{"formula": "Y2O2HF", "sg": "R3m, no. 160", "case": "temperature: 300", "xc": "Boltzmann equation in PET-MAD, on a structure that the potential relaxed and DFT didn't", "direction-averaged lattice thermal conductivity at 300 K from the phonon BTE with a machine-learning interatomic potential [W/m-K]": 11.17, "largest principal value of the lattice thermal conductivity tensor at 300 K (machine learning interatomic potential, phonon BTE) [W/m-K]": 11.33, "lattice thermal conductivity along the least conductive direction at 300 K (BTE, machine-learned potential) [W/m-K]": 10.86, "ratio of maximum to minimum directional lattice thermal conductivity at 300 K from the Boltzmann transport equation with a machine learning interatomic potential": 1.04, "isotropic average of κl at 300 K in the absence of isotopic disorder (MLFF-based Boltzmann transport calculation) [W/m-K]": 11.18, "phonon ⟨Γ/ω⟩ at 300 K (MLIP, BTE) [%]": 2.09}
{"formula": "Na2PbNiO4", "sg": "C2/m, no. 12", "case": "temperature: 300", "xc": "Boltzmann equation in PET-OMat, on a structure that the potential relaxed and DFT didn't", "direction-averaged lattice thermal conductivity at 300 K from the phonon BTE with a machine-learning interatomic potential [W/m-K]": 2.91, "largest principal value of the lattice thermal conductivity tensor at 300 K (machine learning interatomic potential, phonon BTE) [W/m-K]": 3.11, "lattice thermal conductivity along the least conductive direction at 300 K (BTE, machine-learned potential) [W/m-K]": 2.79, "ratio of maximum to minimum directional lattice thermal conductivity at 300 K from the Boltzmann transport equation with a machine learning interatomic potential": 1.12, "isotropic average of κl at 300 K in the absence of isotopic disorder (MLFF-based Boltzmann transport calculation) [W/m-K]": 2.91, "phonon ⟨Γ/ω⟩ at 300 K (MLIP, BTE) [%]": 2.85}